First-principles data

orthorhombic Se₂Si [Ibam, orthorhombic], V_Se⁰, supercell of 36 atoms, under silicon-rich conditions by DFT (LDA) (remark: doubtful: it includes the strain energy of another functional's geometry) => ΔEf 1.5 eV
hexagonal BiN₂STa [P-6m2, hexagonal], Pb_Bi, 1/6 substitution by DFT-r2SCAN => cell parameter a 3.598 angstrom, unit-cell parameter c 13.99 angstrom, mean dopant–neighbour distance over the 3 closest atoms 2.517 angstrom, relative change in volume per atom 0.389 %
rutile O₂Sn(001) [P4₂/mnm, tetragonal], 8.0 Å thick by PBE0@PBE => calculated min. direct gap 2.955 eV; vs measured: bulk O2Sn (P42/mnm): band gap 3.6 eV (bulk)
orthorhombic IrNiSi₂(010) [Pmc2₁, orthorhombic], 11.9 Å thick by DFT-PBE => near-Fermi-level density of states (DOS, window half-width ≈ 0.2 eV) 0.354 states/eV per atom